r²SCAN ΔSCF on r²SCAN+rVV10 geometries run on pristine p(2×2)-reconstructed Ge(100) with buckled dimers, surface Ge atom (bonded to 3 Ge, and to O of the adsorbate; 0.5 Å below the adsorbate-free surface's top heavy atom) beside the adsorbed product of the step MoO2Cl2 → MoO2Cl* + Cl*, areal coverage of 0.78 per square nanometer (remark: its lab check passed, but had no case like this; a 3p hole stands in for the 3d one; the product may have lower forms) finished: Ge 3d5/2 XPS peak position on a binding-energy scale zeroed at the adsorbate-free surface's vacuum level and calibrated with one measured line = 34.19 eV, ΔEB(Ge 3d5/2) relative to the substrate line = 0.39 eV, initial-state contribution to the Ge 3d5/2 core-level shift relative to the substrate peak = 0.26 eV, final-state relaxation term in BE(Ge 3d5/2) − BE(substrate Ge 3d5/2) = 0.13 eV
r²SCAN ΔSCF on r²SCAN+rVV10 geometries run on clean p(2×2)-reconstructed Si0.5Ge0.5(100) surface with asymmetric dimers, surface Ge atom (bonded to Si and 3 Ge; 1.5 Å below the surface's top heavy atom; one of 3 alike) (remark: one random arrangement of the alloy; a 3p hole stands in for the 3d one) finished: vacuum-referenced Ge 3d5/2 core-level binding energy calibrated against one experimental peak = 33.81 eV, ΔEB(Ge 3d5/2) relative to the substrate line = -0.11 eV, initial-state contribution to the Ge 3d5/2 core-level shift relative to the substrate peak = -0.04 eV, final-state relaxation term in BE(Ge 3d5/2) − BE(substrate Ge 3d5/2) = -0.07 eV
RPBE ΔSCF on r²SCAN+rVV10 geometries run on clean Ir(111), Ge atom (in GeH3; bonded to 3 H, and to Ir of the surface) of the adsorbed product of the step GeH4 → GeH3* + H*, areal coverage of 0.98 per square nanometer (remark: its lab check passed, but had no case like this; a 3p hole stands in for the 3d one; the product may have lower forms) finished: Ge 3d5/2 BE (vs. EF, one-point calibration to experiment) = 28.74 eV
HSE06 ΔSCF on r²SCAN+rVV10 geometries run on α-cristobalite SiO2(101) with 4.9 single silanols per nm², Ge atom (in GeH2; bonded to 2 H, and to O and Si of the surface) of reacted GeH2 (turned into GeH3O (with OH from the slab, on Si)), coverage 0.61 per nm² (remark: its lab check passed, but had no case like this; a 3p hole stands in for the 3d one; other products may be lower) finished: Ge 3d5/2 XPS peak position on a binding-energy scale zeroed at the adsorbate-free surface's vacuum level and calibrated with one measured line = 36.47 eV
PBEsol ΔSCF on r²SCAN+rVV10 geometries run on H-terminated Si(100)-(2×1) (one H per dimer atom), Ge atom (in Cl3Ge; bonded to 3 Cl, and to Si of the surface) of reacted GeCl4 (split into Cl3Ge (on Si) and Cl (on Si)), areal coverage of 0.85 per square nanometer (remark: its lab check passed, but had no case like this; a 3p hole stands in for the 3d one; other products may be lower) finished: Ge 3d5/2 XPS peak position on a binding-energy scale zeroed at the adsorbate-free surface's vacuum level and calibrated with one measured line = 35.87 eV
PBEsol ΔSCF on r²SCAN+rVV10 geometries run on hydroxylated alpha-phase Al2O3 (0001) with 15.3 × 10¹⁴ bridging OH groups per cm², Ge atom (bonded to 2 Cl, and to O of the surface) of intact adsorbed GeCl2, areal coverage of 0.73 per square nanometer (remark: its lab check passed, but had no case like this; a 3p hole stands in for the 3d one) finished: Ge 3d5/2 XPS peak position on a binding-energy scale zeroed at the adsorbate-free surface's vacuum level and calibrated with one measured line = 35.27 eV
r²SCAN ΔSCF on r²SCAN+rVV10 geometries run on clean Cu(111), Ge atom (in Br2Ge; bonded to 2 Br, and to 3 Cu of the surface) of reacted GeBr4 (split into Br2Ge (on Cu) and 2 × Br (on Cu)), areal coverage of 1.14 per square nanometer (remark: its lab check passed, but had no case like this; a 3p hole stands in for the 3d one; other products may be lower) finished: Ge 3d5/2 BE (vs. EF, one-point calibration to experiment) = 29.53 eV
r²SCAN ΔSCF on r²SCAN+rVV10 geometries run on clean Co(0001), Ge atom (in GeH; bonded to H, and to 3 Co of the surface) of reacted GeH4 (split into GeH (on Co) and 3 × H (on Co)), areal coverage of 1.19 per square nanometer (remark: its lab check passed, but had no case like this; a 3p hole stands in for the 3d one; other products may be lower) finished: Ge 3d5/2 BE (vs. EF, one-point calibration to experiment) = 28.88 eV
r²SCAN ΔSCF on r²SCAN+rVV10 geometries run on gaseous germylene (GeH2), Ge atom (bonded to 2 H), one molecule in free space (remark: a 3p hole stands in for the 3d one) finished: vacuum-referenced Ge 3d5/2 core-level binding energy calibrated against one experimental peak = 37.54 eV, Ge 3d5/2 XPS peak shift in binding energy, referenced to Ge with 4 bonded H neighbours in GeH4 vapour = 0.69 eV, ΔBE_initial(Ge 3d5/2) vs. Ge bonded to 4 H in GeH4(g) = 0.31 eV, final-state component ΔE_final of the Ge 3d5/2 shift from Ge bonded to 4 H in GeH4 gas = 0.38 eV
r²SCAN ΔSCF on r²SCAN+rVV10 geometries run on fluorinated rutile GeO2(110), with 5.6 terminal F and 5.6 bridging F per nm², surface Ge atom (bonded to F and 5 O; 1.7 Å below the surface's top heavy atom; one of 6 alike) (remark: its lab check passed, but had no case like this; a 3p hole stands in for the 3d one) finished: vacuum-referenced Ge 3d5/2 core-level binding energy calibrated against one experimental peak = 39.65 eV, ΔEB(Ge 3d5/2) relative to the substrate line = -0.12 eV, initial-state contribution to the Ge 3d5/2 core-level shift relative to the substrate peak = -0.46 eV, final-state relaxation term in BE(Ge 3d5/2) − BE(substrate Ge 3d5/2) = 0.34 eV
PBEsol ΔSCF on r²SCAN+rVV10 geometries run on bare CoSi2(111), ending in a Si-Co-Si trilayer, Ge atom (in GeH2; bonded to 2 H, and to Co and Si of the surface) of reacted GeH4 (split into GeH2 (on Co and Si) and 2 × H (on Si)), coverage 0.91 per nm² (remark: its lab check passed, but had no case like this; a 3p hole stands in for the 3d one; other products may be lower) finished: Ge 3d5/2 BE (vs. EF, one-point calibration to experiment) = 29.64 eV